Computed values

orthorhombic Y4RhS3 (space group Cmmm) by DFT (r2SCAN) → mean Bader charge (Y) 1.75 e, mean Bader charge (Rh) -2.19 e, mean Bader charge (S) -1.61 e
orthorhombic Ti3Pd2Al (space group Cmmm) by DFT (r2SCAN) → mean Bader charge (Ti) 1.09 e, mean Bader charge (Pd) -1.74 e, mean Bader charge (Al) 0.21 e
tetragonal Y2Pt3AuAl4 (space group P-4m2) by DFT (r2SCAN) → mean Bader charge (Y) 1.81 e, mean Bader charge (Pt) -3.08 e, mean Bader charge (Au) -1.75 e, mean Bader charge (Al) 1.84 e
Ni6RhCu (space group Fmmm) by DFT (r2SCAN) → mean Bader charge (Ni) 0.04 e, mean Bader charge (Rh) -0.34 e, mean Bader charge (Cu) 0.08 e
triclinic CsInSn2F8 (space group P-1) by DFT (r2SCAN) → mean Bader charge (Cs) 0.91 e, mean Bader charge (In) 2.21 e, mean Bader charge (Sn) 1.61 e, mean Bader charge (F) -0.79 e
monoclinic LaTa2O5N (space group Pc) by DFT (r2SCAN) → mean Bader charge (La) 2.21 e, mean Bader charge (Ta) 2.93 e, mean Bader charge (O) -1.30 e, mean Bader charge (N) -1.54 e
PbCl2-type BaBrCl (space group Pnma) by r²SCAN+rVV10 → mean Bader charge (Ba) 1.59 e, mean Bader charge (Br) -0.77 e, mean Bader charge (Cl) -0.82 e
orthorhombic FrLa2AgS4 (space group Cmcm) by r²SCAN+rVV10 → mean Bader charge (Fr) 0.80 e, mean Bader charge (Ag) 0.29 e, mean Bader charge (La) 1.92 e, mean Bader charge (S) -1.23 e
Ni4RhPt4 (space group I4/mmm) by DFT (r2SCAN) → mean Bader charge (Ni) 0.37 e, mean Bader charge (Rh) 0.01 e, mean Bader charge (Pt) -0.37 e
tetragonal MnNi2Pt (space group I-4m2) by DFT (r2SCAN) → mean Bader charge (Mn) 0.89 e, mean Bader charge (Ni) 0.04 e, mean Bader charge (Pt) -0.96 e
TaV14Mo (space group Cmmm) by DFT (r2SCAN) → mean Bader charge (Ta) -0.45 e, mean Bader charge (V) 0.11 e, mean Bader charge (Mo) -1.03 e
LaPd6Al12 (space group R-3m) by DFT (r2SCAN) → mean Bader charge (La) 1.42 e, mean Bader charge (Pd) -2.82 e, mean Bader charge (Al) 1.29 e
rhombohedral Tl2BiInCl6 (space group R3) by r²SCAN+rVV10 → mean Bader charge (Tl) 0.76 e, mean Bader charge (Bi) 1.73 e, mean Bader charge (In) 0.82 e, mean Bader charge (Cl) -0.68 e
Mg14GaAl (space group P-6m2) by DFT (r2SCAN) → mean Bader charge (Ga) -2.64 e, mean Bader charge (Al) -3.61 e
triclinic C12H9NO4 (space group P-1) by r²SCAN+rVV10 → mean Bader charge (C) 0.43 e, mean Bader charge (H) 0.10 e, mean Bader charge (O) -1.19 e, mean Bader charge (N) -1.29 e
rhombohedral Hf4MoC3N2 (space group R-3m) by DFT (r2SCAN) → mean Bader charge (Hf) 2.09 e, mean Bader charge (Mo) 1.43 e, mean Bader charge (C) -1.99 e, mean Bader charge (N) -1.92 e
rhombohedral Ca2Rh3Al (space group R-3m) by DFT (r2SCAN) → mean Bader charge (Ca) 1.31 e, mean Bader charge (Rh) -1.38 e, mean Bader charge (Al) 1.51 e
tetragonal Mg8In5Sn (space group I-4) by DFT (r2SCAN) → mean Bader charge (Mg) 1.39 e, mean Bader charge (In) -1.84 e, mean Bader charge (Sn) -1.88 e
Ba2MgAg3 (space group Fmmm) by DFT (r2SCAN) → mean Bader charge (Ba) 1.20 e, mean Bader charge (Mg) 0.83 e, mean Bader charge (Ag) -1.07 e
orthorhombic Hg2PdF4 (space group Immm) by r²SCAN+rVV10 → mean Bader charge (Hg) 0.76 e, mean Bader charge (Pd) 1.08 e, mean Bader charge (F) -0.65 e
orthorhombic Ag5Au2Zn (space group Pbam) by DFT (r2SCAN) → mean Bader charge (Ag) 0.08 e, mean Bader charge (Au) -0.45 e, mean Bader charge (Zn) 0.50 e
YRu2As2 (space group I4/mmm) by DFT (r2SCAN) → mean Bader charge (Y) 1.76 e, mean Bader charge (Ru) -0.44 e, mean Bader charge (As) -0.44 e
cubic Cr3RuN (space group Pm-3m) by DFT (r2SCAN) → mean Bader charge (Cr) 0.94 e, mean Bader charge (Ru) -1.11 e, mean Bader charge (N) -1.71 e
orthorhombic TaF5 (tantalum pentafluoride) (space group Pnma) by r²SCAN+rVV10 → mean Bader charge (Ta) 3.26 e, mean Bader charge (F) -0.65 e